Calculated properties

Crystal, System, Method, Remark, Result
Mo(110) (clean surface), "surface Mo atom (bonded to 10 Mo, and to Cl of the adsorbate; level with the adsorbate-free surface's top heavy atom; one of 5 alike) beside the adsorbed product of the step SiCl4 → SiCl3* + Cl*, adsorbed at a surface density of 0.89 × 10¹⁴ per cm²", RPBE ΔSCF on r2SCAN+rVV10 geometries, "its lab check passed, but had no case like this; the product may have lower forms", "Mo 3d5/2 binding energy (referenced to the Fermi level, calibrated to one measured line) 227.74 eV; XPS chemical shift of Mo 3d5/2 from the substrate component -0.16 eV"
substitutional S on the Ni sublattice at the Σ5 (210)/[001] STGB in fluorite NiSi₂, one segregated atom for every 1.30 nm² of boundary, RPBE, not checked against measurements, "segregation energy at the most stable site, relative to a substitutional site in bulk NiSi₂ (negative = favorable segregation) -2.42 eV"